Simulation summary

Al3Ni2Ru4Ti3 [#156] by DFT-LDA (remark: doubtful: it includes the strain energy of another functional's geometry) => energy relative to the P-3m1 ordering with 67% unlike pairs 4.778 meV per atom